According to r2SCAN+SOC, CaSe (space group P63/mmc) has a valence-band spin splitting of 0.00 meV, a spin-splitting coefficient α_VB of 0.00 eV Å, a spin splitting of the conduction band of 0.00 meV and a spin-splitting strength α in the conduction band of 0.00 eV Å.
According to r2SCAN+SOC, SrAu2F8 (space group Pnnm) has a valence-band spin splitting of 0.00 meV, a spin-splitting coefficient α_VB of 0.00 eV Å, a spin splitting of the conduction band of 0.00 meV and a spin-splitting strength α in the conduction band of 0.00 eV Å.
At the r2SCAN+SOC level, Cs4U3Mo3O20 (space group P1) shows a valence-band spin splitting of 39 meV, a spin-splitting coefficient α_VB of 0.23 eV Å and a spin splitting of the conduction band of 32 meV.
At the r2SCAN+SOC level, LiTl2AlCl6 (space group Fm-3m) shows a valence-band spin splitting of 0.00 meV, a spin-splitting coefficient α_VB of 0.00 eV Å, a spin splitting of the conduction band of 0.00 meV and a spin-splitting strength α in the conduction band of 0.00 eV Å.